Calculated properties

Compound, Symmetry, System, Method, Mean atomic volume [A^3/atom]
HfRhPdSn, F-43m, -, r2SCAN, 17.2
Al6P2As3Sb, P3m1, -, optB86b-vdW, 23.3
Al2B3N5, I-4m2, -2% (100) biaxial strain, PBEsol, 7.3
ScClBr2, C2/m, -, r2SCAN+rVV10, 29.1
TlLaSTe, R3m, -, vdW-DF3-opt2, 32.7
InGa2AlSb4, R3m, -, LDA, 29.4
Gd2Rh6BC, Fm-3m, -, PBEsol, 14.3
HgZn3S2Te2, R3m, -, r2SCAN, 25.4